Simulation summary

SiC2N4 in Pn-3m, Pt substituting for Si, 1 in 8 by vdW-DF-C09 → total magnetic moment per cell 4 Bohr magnetons, largest single-site spin moment (m<sub>max</sub>) 1.628 Bohr magnetons
orthorhombic Ag<sub>2</sub>CdSiS<sub>4</sub> in Pmn2<sub>1</sub>, No. 31, Cd-site Ta, substitution level 1/4 by DFT-PBEsol (remark: doubtful: the moment doesn't fit the electron count, so bands are partly filled on this k-mesh) → total magnetic moment per cell 0.861 Bohr magnetons, largest single-site spin moment (m<sub>max</sub>) 0.195 Bohr magnetons
InAl3P3Sb in R3m, Mg substituting for Al (next to 4 P), 1 in 12 by DFT-PBEsol (remark: doubtful: the moment doesn't fit the electron count, so bands are partly filled on this k-mesh) → total magnetic moment per cell 0.553 Bohr magnetons, largest single-site spin moment (m<sub>max</sub>) 0.054 Bohr magnetons
tetragonal platinum monosulfide in P4<sub>2</sub>/mmc, No. 131, S-site Si, substitution level 1/16 by SCAN+rVV10 → total magnetic moment per cell 1.946 Bohr magnetons, largest single-site spin moment (m<sub>max</sub>) 0.152 Bohr magnetons
tetragonal Ga<sub>2</sub>S<sub>2</sub>Te in I4<sub>1</sub>md, No. 109, S-site As, substitution level 1/12 by TASK (remark: doubtful) → total magnetic moment per cell 0.333 Bohr magnetons, largest single-site spin moment (m<sub>max</sub>) 0.066 Bohr magnetons
Ta2O5 in Pmmn, Y substituting for Ta, 12.5% Y by DFT-r2SCAN (remark: doubtful: the moment doesn't fit the electron count, so bands are partly filled on this k-mesh) → total magnetic moment per cell 0.625 Bohr magnetons, largest single-site spin moment (m<sub>max</sub>) 0.706 Bohr magnetons
trigonal Mg<sub>3</sub>Zn<sub>3</sub>S<sub>4</sub>Se<sub>2</sub> in P3m1, No. 156, Zn-site Al (site 2 of 3), substitution level 1/12 by DFT (LDA) (remark: doubtful: the moment doesn't fit the electron count, so bands are partly filled on this k-mesh) → total magnetic moment per cell 0.524 Bohr magnetons, largest single-site spin moment (m<sub>max</sub>) 0.041 Bohr magnetons
tetragonal ordered Sc<sub>0.625</sub>Al<sub>0.375</sub>N in P-4, No. 81, neutral vacant Sc site (site 2 of 4), calculated in a cell of 32 atoms by r²SCAN+D3(BJ) → total magnetic moment per cell 1 Bohr magnetons, largest single-site spin moment (m<sub>max</sub>) 0.184 Bohr magnetons
rhombohedral InCrO<sub>2</sub> in R-3m, No. 166, Cr-site Ni, substitution level 1/7 by r²SCAN+rVV10 (remark: doubtful: the moment doesn't fit the electron count, so bands are partly filled on this k-mesh) → total magnetic moment per cell 19.32 Bohr magnetons, largest single-site spin moment (m<sub>max</sub>) 2.519 Bohr magnetons
monoclinic InGaBP<sub>3</sub> in Cm, No. 8, neutral interstitial H atom, calculated in a cell of 36 atoms by r²SCAN+D3(BJ)-ATM → total magnetic moment per cell 1 Bohr magnetons, largest single-site spin moment (m<sub>max</sub>) 0.286 Bohr magnetons
tetragonal LiLa<sub>2</sub>CuO<sub>2</sub>S<sub>2</sub> in P-4m2, No. 115, neutral vacant Cu site, calculated in a cell of 32 atoms by DFT-PBEsol (remark: doubtful) → total magnetic moment per cell 0.006 Bohr magnetons, largest single-site spin moment (m<sub>max</sub>) 0.001 Bohr magnetons
tetragonal YAg<sub>2</sub>Si<sub>2</sub> in I4/mmm, No. 139, Y-site Ti, substitution level 1/5 by MS1 (remark: doubtful) → total magnetic moment per cell 1.18 Bohr magnetons
monoclinic ScInGaN<sub>3</sub> in C2/m, No. 12, neutral vacant Sc site, calculated in a cell of 24 atoms by DFT-r2SCAN → total magnetic moment per cell 3 Bohr magnetons, largest single-site spin moment (m<sub>max</sub>) 0.586 Bohr magnetons
La2NiPtO6 in P21/c, neutral La vacancy, 40-atom cell by TASK (remark: doubtful: the moment doesn't fit the electron count, so bands are partly filled on this k-mesh) → total magnetic moment per cell 7.478 Bohr magnetons, largest single-site spin moment (m<sub>max</sub>) 1.698 Bohr magnetons
hexagonal zinc telluride in P6<sub>4</sub>22, No. 181, Zn-site Sc, substitution level 1/12 by DFT-r2SCAN (remark: doubtful: the moment doesn't fit the electron count, so bands are partly filled on this k-mesh) → total magnetic moment per cell 0.638 Bohr magnetons, largest single-site spin moment (m<sub>max</sub>) 0.312 Bohr magnetons
hexagonal Fe<sub>3</sub>Sn<sub>2</sub>Ge in P6/mmm, No. 191, Ge-site In, substitution level 1/6 by DFT-PBEsol (remark: not the ground state; doubtful) → total magnetic moment per cell 26.57 Bohr magnetons
TeO3 in P6322, Nb substituting for Te, 1 in 12 by DFT-HSE06 → total magnetic moment per cell 1 Bohr magnetons, largest single-site spin moment (m<sub>max</sub>) 0.135 Bohr magnetons
monoclinic CaMnF<sub>5</sub> in C2/c, No. 15, Ca-site In, substitution level 1/4 by DFT-r2SCAN (remark: not the ground state) → total magnetic moment per cell 17 Bohr magnetons, largest single-site spin moment (m<sub>max</sub>) 3.720 Bohr magnetons
Mg2Cr3GaS8 in R-3m, neutral Mg vacancy, 28-atom cell by SOGGA (remark: not the ground state) → total magnetic moment per cell 16 Bohr magnetons, largest single-site spin moment (m<sub>max</sub>) 2.819 Bohr magnetons
rhombohedral Ga<sub>2</sub>Al<sub>3</sub>BN<sub>6</sub> in R3, No. 146, Ga-site Fe (site 2 of 2), substitution level 1/8 by DFT-r2SCAN → total magnetic moment per cell 5 Bohr magnetons, largest single-site spin moment (m<sub>max</sub>) 3.696 Bohr magnetons
cubic ZrCo<sub>4</sub>Au in F-43m, No. 216, neutral vacant Au site, calculated in a cell of 24 atoms by HSE12 (remark: doubtful) → total magnetic moment per cell 26.91 Bohr magnetons
hexagonal LaFe<sub>3</sub>Ge<sub>2</sub> in P6<sub>3</sub>/mmc, No. 194, neutral La-on-Fe antisite (7-fold site), calculated in a cell of 36 atoms by r²SCAN+rVV10 (remark: doubtful) → total magnetic moment per cell 39.02 Bohr magnetons
CsRbCd2P2 in P-3m1, C substituting for P, 1 in 8 by DFT (LDA) (remark: doubtful) → total magnetic moment per cell 0.224 Bohr magnetons, largest single-site spin moment (m<sub>max</sub>) 0.096 Bohr magnetons
GaAl5N4P2 in Cm, Ge substituting for P (site 2 of 2), 1 in 8 by AM05 (remark: doubtful) → total magnetic moment per cell 0.333 Bohr magnetons, largest single-site spin moment (m<sub>max</sub>) 0.070 Bohr magnetons